1. Σ5 (310)[001] symmetric tilt grain boundary in fcc Cu, mode I loading normal to the GB, 0 K, lateral lattice clamped, bicrystal with 40 sites, narrowest span 3.6 Å, interboundary distance 12 Å, 450 eV cutoff: DFT-PBEsol (remark: not checked against measurements; usually a few % past an instability) peak normal stress σ_max in an ab initio tensile test 18.6 GPa
2. Ge [#227], uniaxial tension along [111] superimposed on a constant hydrostatic pressure of 8 GPa, other stress components relaxed, stress and strain relative to the hydrostatic state: HSE06 on r²SCAN geometries (remark: not checked against measurements; a rough estimate, from a coarse k-mesh) tensile σ_ideal (estimated at r2SCAN ε_peak) 23.7 GPa
3. Si [Fd-3m], ordered alloy with C on 1 of 8 Si sites, neutral Si7C cell of symmetry P-43m, in tension along [111], other stresses relaxed: DFT-PBEsol (remark: not checked against measurements; earlier instabilities weren't tested) tensile σ_ideal (first true-stress peak) 18.8 GPa, ε_eng at peak tensile stress 13.8 %, relative change in theoretical tensile strength σ_th vs. the pure host -6.8 %
4. GaAs [F-43m], under a constant hydrostatic pressure of 4 GPa, in tension along [111], other stresses relaxed, stress and strain counted from the hydrostatic state: DFT-PBEsol (remark: not checked against measurements) tensile σ_ideal (first true-stress peak) 17.6 GPa, ε_eng at peak tensile stress 20 %
5. GaN [#186], ordered Sc-for-Ga substitution (1 per 2 Ga sites), hexagonal wurtzite, P3m1-symmetric GaScN₂ cell with no net charge, containing pure Sc (0001) atomic layers, stretched along [0001], free of lateral and shear stress: HSE06 on r²SCAN geometries (remark: not checked against measurements; earlier instabilities weren't tested) tensile σ_ideal (estimated at r2SCAN ε_peak) 27.9 GPa
6. Al [#225], tensile axis ∥ [221], all other σ_ij = 0: RPBE (remark: the same calculation in r2SCAN missed its lab check) tensile σ_ideal (first true-stress peak) 5.21 GPa
7. AlN [#186], B4 structure, tensile axis ∥ [2-1-13], uniaxial stress state: HSE06 on r²SCAN geometries (remark: the same calculation in r2SCAN missed its lab check) tensile σ_ideal (estimated at r2SCAN ε_peak) 46.6 GPa
8. NTi [#225], uniaxial tension along [100] superimposed on a constant hydrostatic pressure of 8 GPa, other stress components relaxed, stress and strain relative to the hydrostatic state: DFT (r2SCAN) (remark: not checked against measurements; in r2SCAN an instability sets in before the peak) tensile σ_ideal (first true-stress peak) 40.5 GPa, ε_eng at peak tensile stress 15 %
9. Mo [Im-3m], under a constant hydrostatic tension of 2 GPa, in tension along [111], other stresses relaxed, stress and strain counted from the hydrostatic state: RPBE (remark: not checked against measurements; in r2SCAN an instability sets in before the peak) tensile σ_ideal (first true-stress peak) 27.9 GPa, ε_eng at peak tensile stress 22.5 %
10. CSi [#216], tensile axis ∥ [110], all other σ_ij = 0: HSE06 on r²SCAN geometries (remark: the same calculation in r2SCAN missed its lab check) tensile σ_ideal (estimated at r2SCAN ε_peak) 59.3 GPa
11. Σ = 3 (111) symmetric tilt boundary about [1-10] in bcc tungsten decorated with interstitial carbon, 0 K tensile test normal to the grain boundary with no lateral cell relaxation, one C atom for every 0.17 nm² of boundary, 30-site bicrystal model measuring 4.5 Å in its narrowest direction with a boundary every 14 Å: DFT-PBEsol (remark: not checked against measurements; a rearranged structure's, as it gave way in part first, so it may depend much on the loading steps; usually a few % past an instability) peak normal stress σ_max in an ab initio tensile test 49.2 GPa
12. TaN [P-6m2], WC-type structure, under a constant hydrostatic tension of 2 GPa, in tension along [2-1-10], other stresses relaxed, stress and strain counted from the hydrostatic state: DFT (r2SCAN) (remark: not checked against measurements) tensile σ_ideal (first true-stress peak) 66.1 GPa, ε_eng at peak tensile stress 25 %
13. O₂Si [#152], alpha-quartz form, [2-1-13] tensile test, cell otherwise relaxed: DFT (r2SCAN) (remark: this method missed its lab check; the indices depend on the axes' setting, which may be turned 180° about c from the usual one; the crystal gives way abruptly) tensile σ_ideal (first true-stress peak) 51.0 GPa
14. perfect crystal of CsCl-type IrAl, pulled normal to (111) at 0 K with the lateral lattice held and no shear, in its smallest cell, which allows no slip: RPBE (remark: not checked against measurements) peak normal stress σ_max in an ab initio tensile test 30.7 GPa
15. Ta [#229], tensile axis ∥ [110], all other σ_ij = 0: DFT-PBEsol (remark: the same calculation in r2SCAN missed its lab check; in r2SCAN an instability sets in before the peak) tensile σ_ideal (first true-stress peak) 36.0 GPa
16. CW [#187], structure type WC, tensile axis ∥ [10-10], other σ_ij = 0: DFT-PBEsol (remark: the same calculation in r2SCAN missed its lab check) tensile σ_ideal (first true-stress peak) 79.3 GPa
17. C [#194], graphitic phase, under uniaxial tensile stress along [2-1-10]: rev-vdW-DF2 (remark: the same calculation in r2SCAN+rVV10 missed its lab check) tensile σ_ideal (first true-stress peak) 116.2 GPa
18. Rh [#225], uniaxial tension along [100] superimposed on a constant hydrostatic pressure of 8 GPa, other stress components relaxed, stress and strain relative to the hydrostatic state: DFT (r2SCAN) (remark: not checked against measurements; run without spin, though a magnetic state lies lower at the highest stress; in r2SCAN an instability sets in before the peak) tensile σ_ideal (first true-stress peak) 42.7 GPa, ε_eng at peak tensile stress 32.5 %